TiSi2(001) (Strukturbericht C54, clean surface), Si atom (in H7NSi3; bonded to 2 H and N, and to Si and Ti of the surface) of reacted trisilylamine (split into H8NSi3 (on Si and Ti) and H (on Si and Ti)), at a coverage of 0.64/nm² by r²SCAN ΔSCF on r²SCAN+rVV10 geometries (remark: its lab check passed, but had no case like this; the thin slab distorts; the surface is metastable, as it has a lower form; other products may be lower) → Si 2p3/2 core-electron binding energy (CEBE) from E_F on a scale anchored to one measured line 100.63 eV, Si 2p3/2 relative binding energy (substrate line set to zero) 1.66 eV, initial-state part of BE(Si 2p3/2) − BE(substrate Si 2p3/2) 1.00 eV, ΔBE_final(Si 2p3/2) vs. substrate peak 0.66 eV
Rh2Si (Pnma), (100) single crystal, in-plane transport perpendicular to [010], fully diffuse surface scattering (p = 0) by r²SCAN + a Boltzmann size-effect model (remark: not checked against measurements; its bulk resistivity comes from a calculation that missed its lab check) → resistivity of a 5 nm wide square wire at 295 K 60.1 μΩ·cm, resistivity of a 10 nm wide square wire at 295 K 50.7 μΩ·cm, resistivity of a 20 nm wide square wire at 295 K 46.3 μΩ·cm